{"compound": "LaRhGe3", "space_group": "I4mm", "method": "MACE-MPA-0 (machine-learned potential)", "formation energy [eV/atom]": -0.77}
{"compound": "Zn6As3BrCl2", "space_group": "P31m", "method": "r²SCAN", "formation energy [eV/atom]": -0.52}
{"compound": "FeNi2", "space_group": "Pmmm, no. 47", "method": "LDA", "remark": "doubtful: it includes the strain energy of another functional's geometry", "formation energy [eV/atom]": -0.03}
{"compound": "HfZrSe6", "system": "freestanding sheet", "method": "GGA-PBE", "formation energy [eV/atom]": -1.07}